In the lab, Fe2O3 (γ (maghemite)) shows a saturation moment per atom of 0.478 μB (0 K). According to r²SCAN+U, Fe2O3 (C2/m) has a total magnetic moment per atom of 0.00 μB per atom.

According to r²SCAN, against HSE06's band edges, a H interstitial defect (H_{i}) in NaNbO2 (P63/mmc, #194) has a donor energy level below the bottom of the conduction band of 0.93 eV, an acceptor charge transition level referenced to the VBM of 1.63 eV and a depth ΔE of the deepest defect level from the closer of Ec and Ev of 0.93 eV.

According to the study of doping limits (r²SCAN, against HSE06's band edges), luzonite-type In3GaAs4 (P-43m, #215) has an E_pin(p-type) − E_VBM of -0.55 eV and an EC − EF at the n-type doping limit of -1.07 eV.

At the r²SCANh level, AgPH2S (P2) shows a theoretical Eg (direct) of 3.11 eV, a crystallographic density Dx of 3.22 g/cm3 and a decomposition energy ΔEd (compound minus competing phases) of 32 meV/atom.